Formula, Space group, Theory, "Band gap shift due to zero-point motion in a fixed cell, with phonons from r2SCAN [meV]", "Electron–phonon band gap shift at 300 K from r2SCAN phonons, excluding thermal expansion [meV]"
beta-B2O3, Cmc21, r2SCAN's harmonic phonons, -937, -1011